DFT results

1. CsRbNaScF6 (No. 216): PBEsol lattice constant a 8.695 Å
2. alpha-germanium nitride, C incorporated on the N sublattice (site 3 of 4), 1-in-16 replacement: PBE lattice constant a 8.413 Å, lattice constant c 5.959 Å, mean distance from the doped site to its 3 nearest neighbours 1.919 Å, change in volume per atom 0.868 %